When the reactant complex of the gas-phase protolysis Ni(Me-amd)2 + N2H4 → Ni(Me-amd)(NH2NH) + HMe-amd (singlet; HMe-amd: N,N'-dimethylacetamidine, Me-amd: N,N'-dimethylacetamidinate) is calculated with ωB97X-D3(BJ), the H-N distance (bond that the reaction forms) is 1.79 Å and the H-N Mayer bond order (bond that the reaction forms) is 0.12. We ran PBE0-D3(BJ)//ωB97X-D3(BJ) on Br + Hf(CH$_{3}$O)$_{4}$ → HBr + Hf(CH$_{3}$O)$_{3}$(HCHO) (abstraction, gas phase) (remark: the same calculation in ωB97M-V missed its lab check on transition metals' reaction enthalpies) and found that its reaction enthalpy at 298 K is 20.4 kJ/mol. We ran HISS on chlorine substituting for oxygen in amorphous indium gallium oxide with In:Ga = 1:5 (remark: a learned potential made the glass; not checked against measurements; the sites that gave a value needn't be typical) and found that its standard deviation over sites of the reaction energy of filling the O vacancy (from ½Cl2, charge +2 when empty and +1 when filled, Fermi level at the conduction band minimum) is 0.77 eV. When a surface Y atom (bonded to 5 O, and to S of the adsorbate; 1.4 Å below the adsorbate-free surface's top heavy atom; one of 3 alike) beside reacted EtSH (split into C2H5S (on Y) and H (on O)) on fluorinated bixbyite Y$_{2}$O$_{3}$(111) at a bridging F coverage of 3.1 nm⁻² (adsorbate coverage of 0.52 per nm²) is calculated with HSE06 ΔSCF on r²SCAN+rVV10 geometries (remark: its lab check passed, but had no case like this; its calibration, in a metal, may not carry over; other products may be lower; less sure for a transition metal in a compound), the core-level Y 3d5/2 binding energy (from the vacuum level of the adsorbate-free surface, calibrated to one measured line) is 161.39 eV. When the gas-phase dissociative electron attachment e⁻ + MnCp(CO)(NH3) → MnCp(NH3)⁻ (as loosely held pieces) + CO is calculated with ωB97M-V//ωB97X-D3(BJ) (remark: not checked against measurements; a ground state's spin is unsure), the thermochemical threshold energy at 0 K is 0.24 eV. We ran transition-state theory on ωB97M-V//r²SCAN+rVV10 on the reaction O-Ni(EtCp)* + H2O → O-Ni(OH)* + EtCpH (co-reactant's ligand exchange; following O-H* + Ni(EtCp)2 → O-Ni(EtCp)* + EtCpH; the grafted Ni is bonded to one O and one OH of the surface) on α-cristobalite SiO2(101) with 4.9 single silanols per nm² (1.63 nm² cell) (remark: r2SCAN+rVV10 missed its lab check on barriers; a lower path may exist; the products lie above the transition state) and found that its log10 of the rate of crossing the barrier in s⁻¹ (from the gas at 1 Torr, per free site, 100 °C) is -5.4, its log10 of the rate of crossing the barrier in s⁻¹ (from the gas at 1 Torr, per free site, 200 °C) is -3.9, its log10 of the rate of crossing the barrier in s⁻¹ (from the gas at 1 Torr, per free site, 300 °C) is -2.9, its log10 of the rate of crossing the barrier in s⁻¹ (from the gas at 1 Torr, per free site, 400 °C) is -2.1, its log10 of the rate constant of crossing the barrier in s⁻¹ (from the adsorbed state, 100 °C) is -3.7 and its log10 of the rate constant of crossing the barrier in s⁻¹ (from the adsorbed state, 200 °C) is -0.2. We ran rev-vdW-DF2 on an ordered monolayer of the carboxylic acid C9H18O2 (R-COOH → RCOO* + H*, R = octyl, H* on a surface anion) on adsorbate-free monoclinic ZrO$_{2}$(001) surface (2.48 molecules per square nanometre, with 2 in the computational cell) (remark: this kind of calculation missed its lab check; includes a rearrangement of the surface) and found that its monolayer thickness (from the uncoated surface's top atom to the molecules', not counting H) is 6.4 Å. When the recoil ejection of O from the surface of initially bare cubic TaN(100), then modified (N replaced by O: 2.6 per nm²) (kick along the outward normal to the O atom, which has 1 O-Ta bond to the surface and is outermost, 0.77 nm² cell at 0 K) is calculated with r²SCAN molecular dynamics (remark: not checked against measurements), the outward kinetic energy left to the O once it has escaped (estimated after a recoil of 12.59 eV) is 3.89 eV. We ran HISS on chlorine substituting for oxygen in amorphous gallium zinc oxide with Ga:Zn = 5:1 (in place of an O atom that had two Ga neighbors at 1.81 and 1.92 Å and one Zn neighbor at 2.02 Å) (remark: a learned potential made the glass; not checked against measurements; one site in one model) and found that its reaction energy of filling the O vacancy (negative if favourable) (from ½Cl2, charge 0 when empty and +1 when filled, Fermi level at the conduction band minimum) is -0.42 eV and its reaction energy of filling the O vacancy (negative if favourable) (from ½Cl2, charge +2 when empty and +1 when filled, Fermi level at the conduction band minimum) is -2.64 eV. We ran rev-vdW-DF2 on the reaction cyclo[C(CH$_{2}$CH$_{3}$)(SiI)CHCHCHCH]* → cyclo[C(CH$_{2}$CH$_{3}$)(Si)CHCHCHCH]* + I* on Ni/Si-terminated NiSi(010) (axes b < a < c) (remark: this method missed its lab check; the saddle has no imaginary mode on a rigid slab) and found that its activation barrier from the adsorbed reactant is 0.00 eV. When an O atom (bonded to 3 Ga; 2.52 Å from the defect) at interstitial H (charge -1; as H on metal; nearest metals Ga at 1.6 Å, Ga at 2.3 Å, Ga at 3.0 Å, Ga at 3.1 Å and Ga at 3.2 Å) in a-Ga$_{2}$O$_{3}$ is calculated with LAK on r²SCAN geometries (remark: such values missed their lab check; a learned potential made the glass; usually not the lowest form at this charge), the quadrupole coupling C_Q of ¹⁷O is 5.87 MHz. When a free-standing 2.97 nm thick (111) film of OsSi (space group Pm-3m) (35 atomic layers, both faces Si-terminated, 300 K, current along [1-21]) is calculated with PBEsol on rescaled r²SCAN geometries (remark: not checked against measurements), the ballistic conductance per width (Fermi level shifted by -0.2 eV) is 17.6 G₀/nm, the ballistic conductance per width (Fermi level shifted by -0.1 eV) is 16.1 G₀/nm, the ballistic conductance per width (Fermi level shifted by +0.1 eV) is 14.5 G₀/nm and the ballistic conductance per width (Fermi level shifted by +0.2 eV) is 13.4 G₀/nm. We ran HISS on a defect pair of substitutional indium on the hafnium site and substitutional lutetium on the hafnium site (In$_{\mathrm{Hf}}$–Lu$_{\mathrm{Hf}}$) in monoclinic hafnium oxide (net magnetization 1 μB (q = -1), 0 μB (q = -2), metastable geometry for q = -2) (remark: one charge is never the lowest (negative U); the pair isn't bound at some charges; such values missed their lab check) and found that its emission width at 0 K (electron capture at charge -1) is 0.55 eV. We ran r²SCAN+rVV10 on the reaction Te-O + HF → Te-F + H-O of one molecule with one Te-O bond in amorphous TeO2 (at the bond with the lowest transition state found) (remark: barely checked against measurements; a learned potential made the glass; probably about 0.2 eV too low, to judge by coupled cluster on molecules; the molecule may have easier ways to react) and found that its activation barrier (from the molecule's lowest state beside the bond) is 0.55 eV. We ran DFT-r2SCAN on Ta segregated to a substitutional site at the Σ5 (210)[001] STGB in fcc Cu (0 K tensile test normal to the grain boundary with no lateral cell relaxation, one Ta atom for every 0.14 nm² of boundary, 30-site bicrystal model measuring 3.6 Å in its narrowest direction with a boundary every 12 Å) (remark: not checked against measurements; usually a few % past an instability) and found that its ideal tensile strength (the highest normal stress) is 22.0 GPa. We ran rev-vdW-DF2 on the reaction CH3CH* → CH2CH* + H* on Al-terminated NiAl(100) (remark: this method missed its lab check) and found that its activation barrier from the adsorbed reactant is 0.98 eV. When an ordered monolayer of the carboxylic acid C7H5F9O2 (R-COOH → RCOO* + ½ H2, R = 1H,1H,2H,2H-perfluorohexyl) on bare RuAl(110) (2.66 molecules per nm², 1 per cell) is calculated with rev-vdW-DF2 (remark: not checked against measurements; r2SCAN+rVV10's magnetism here may be an artefact), the reaction energy per molecule (from the uncoated surface and the gas, negative if favourable) is -1.59 eV, the reaction energy per area (from the uncoated surface and the gas, negative if favourable) is -4.2 eV/nm² and the work function of the uncoated surface is 4.95 eV. We ran transition-state theory with Eckart tunneling on ωB97M-V//ωB97X-D3(BJ) on the gas-phase protolysis Nb(CH3)3Cl2 + HCOOH → Nb(HCOO)(CH3)2Cl2 + CH4 (remark: this method missed its lab check on rates) and found that its log10 of the rate constant in cm³ molecule⁻¹ s⁻¹ (100 °C, high-pressure limit) is -18.0, its log10 of the rate constant in cm³ molecule⁻¹ s⁻¹ (200 °C, high-pressure limit) is -17.4, its log10 of the rate constant in cm³ molecule⁻¹ s⁻¹ (300 °C, high-pressure limit) is -17.1 and its log10 of the rate constant in cm³ molecule⁻¹ s⁻¹ (400 °C, high-pressure limit) is -16.7. We ran harmonic transition-state theory on optB88-vdW//rev-vdW-DF2 on the reaction Si2H6* → 2 SiH3* on Si-terminated PtSi(011) (axes b < a < c) precovered with 15.8 Si per nm² (simulation cell of 1.58 nm² in the surface plane) (remark: the same calculation in rev-vdW-DF2 missed its lab check on clean surfaces' barriers; the surface itself rearranges; the layer rearranges into a lower form than its reference; the search may have missed a lower arrangement of the layer) and found that its log10 of the backward rate constant in s⁻¹ (300 °C, per site at unit coverages) is -10.9. When palladium interstitial migration in cuprite cuprous oxide (path: the lowest for long-range travel, charge 0) is calculated with DFT-r2SCAN (remark: a rival form or path lies close; not checked against measurements), the migration volume (positive if pressure raises the barrier) is -0.9 Å³, the slope of the migration barrier with tensile biaxial strain in the (001) plane (minimum over orientations) is -61 meV/%, the slope of the migration barrier with tensile biaxial strain in the (001) plane (maximum over orientations) is 35 meV/%, the slope of the migration barrier with tensile strain under uniaxial stress along [110] (minimum over orientations) is -71 meV/% and the slope of the migration barrier with tensile strain under uniaxial stress along [110] (maximum over orientations) is 46 meV/%. We ran r²SCAN ΔSCF on r²SCAN+rVV10 geometries on a surface Ta atom (bonded to 10 Ta, and to Mo and 2 Cl of the adsorbate; level with the adsorbate-free surface's top heavy atom; one of 2 alike) beside intact adsorbed MoCl5 on bare (110)-oriented tantalum surface (adsorbate coverage of 0.81 per nm²) (remark: its lab check passed, but had no case like this; at best metastable, as a reacted form is lower) and found that its core-level Ta 4f7/2 binding energy (from the Fermi level, calibrated to one measured line) is 22.08 eV, its core-level Ta 4f7/2 binding-energy shift (relative to the substrate's own line) is 0.52 eV, its initial-state part of the Ta 4f7/2 shift (relative to the substrate's own line) is 0.49 eV and its final-state (screening) part of the Ta 4f7/2 shift (relative to the substrate's own line) is 0.03 eV. When a single Ir adatom on monolayer MoSe2 is calculated with HSE06//r²SCAN+rVV10 (remark: the same calculation in r2SCAN+rVV10 missed its lab check on barriers), the hopping diffusion barrier in the easiest direction is 1.088 eV. We ran rev-vdW-DF2 on the reaction TiI4* → TiI3* + I* on Al-terminated Al3Ti(110) precovered with 17.9 Ti per nm² (1.4 nm² cell) (remark: this method missed its lab check on clean surfaces' barriers; the program warned about an electronic state; it may split as it lands) and found that its activation barrier from the adsorbed reactant is 0.03 eV. When N$_{2}$O* → N$_{2}$* + O* on Rh(111) precovered with 1.3 hfac nm⁻² (1.57 nm² cell, hfac: hexafluoroacetylacetonate) is calculated with r²SCAN+rVV10//rev-vdW-DF2 (remark: the same calculation in rev-vdW-DF2 missed its lab check on clean surfaces' barriers; the slab's lower magnetic state isn't used), the activation barrier from the adsorbed reactant is 0.13 eV, the reverse activation barrier from the separately adsorbed products is 2.96 eV and the energy of the transition state relative to the gas-phase reactant is -0.55 eV. When N on As's site next to O on As's site in zinc-blende GaAs (space group F-43m) (charge 0, spin 1/2, about Cs symmetry, nucleus: N with 4 Ga at 2.03 to 2.07 Å, part of the defect, 2.07 Å from the atom with the most spin) is calculated with DFT-HSE06 (remark: this charge is never the stable one), the net p spin on the atom (in its PAW sphere) is 0.052 electrons. When substitutional ruthenium on the aluminum site (Ru$_{\mathrm{Al}}$) in magnesium aluminate spinel is calculated with DD-RSH-CAM, the distance from the Ru atom to its nearest neighbour, O (charge +2) is 1.92 Å, the displacement of the Ru atom from the lattice site (charge +2) is 0.00 Å, the distance from the Ru atom to its nearest neighbour, O (charge +1) is 1.94 Å, the displacement of the Ru atom from the lattice site (charge +1) is 0.01 Å, the distance from the Ru atom to its nearest neighbour, O (charge 0) is 2.03 Å and the displacement of the Ru atom from the lattice site (charge 0) is 0.00 Å. When an O atom (bonded to 3 Ga; to 4 Ga without the defect; 3.64 Å from the defect) at an O vacancy (charge +2; the missing O was bonded to 2 Ga and 1 Zn; nearest metals Ga at 1.6 Å, Ga at 2.4 Å, Zn at 2.7 Å, Ga at 3.0 Å and Ga at 3.5 Å) in amorphous In-Ga-Zn oxide (In:Ga:Zn = 1:4:1) is calculated with LAK on r²SCAN geometries (remark: such values missed their lab check; a learned potential made the glass; includes a lasting rearrangement of the glass), the quadrupole coupling C_Q of ¹⁷O is 5.64 MHz. When a defect pair of substitutional silicon on the aluminum site and interstitial oxygen (Si$_{\mathrm{Al}}$–O$_{\mathrm{i}}$) in α-alumina (defect charge 0, electron spin 1/2, point symmetry ~C1) is calculated with DD-PBE0 on HSE06 geometries (remark: this charge is never the stable one), the net spin on all the Al atoms is -0.02 electrons, the net spin on all the O atoms is 1.02 electrons and the net spin on all the Si atoms is 0.00 electrons. When the three-pulse thermal ALD process for Ti5Si3 with TiI4 first, Si2Cl6 second and H2 third on Si- and Ti-co-terminated Ti5Si3(0001) (doses: 10 Pa for 2 s then 100 Pa for 10 s then 100 Pa for 10 s, with 5 s purges) is calculated with a mean-field microkinetic model on RPBE//rev-vdW-DF2 (worse than guessing on published processes) (remark: this model missed its lab check; some by-products' volatility is assumed; no growth of Ti5Si3; that may be false, as this functional puts deposition too far uphill; not yet steady), the net Si growth per cycle (200 °C) is -0.0055 atoms/nm² and the net Ti growth per cycle (200 °C) is -0.011 atoms/nm². When the reactant complex of the gas-phase ligand exchange Ti(CH3)2Cp2 + Zn(C2H5)2 → Ti(C2H5)(CH3)Cp2 + Zn(C2H5)(CH3) (multiplicity = 1) is calculated with ωB97X-D3(BJ), the entropy at 298 K and 1 bar relative to the separated reactants is -185.6 J/(mol K) and the total Hirshfeld charge on the first reactant's atoms is 0.03 e. We ran binary-encounter-Bethe (BEB) theory on G0W0 levels//ωB97X-D3(BJ) on gaseous C2H5Br (name: bromoethane) (remark: not checked against measurements) and found that its electron energy at the peak of the ionization cross section is 67 eV. We ran optB88-vdW on rev-vdW-DF2 geometries on an ordered monolayer of the phosphonic acid C4H11O3P (R-PO(OH)2 → RPO3H* + H*, R = butyl, H* on a surface anion) on bare tetragonal SrTiO3(001), SrO-ended (4.95 molecules per square nanometre, with 3 in the computational cell) (remark: not checked against measurements) and found that its reaction energy per molecule (from the uncoated surface and the gas, negative if favourable) is -3.22 eV.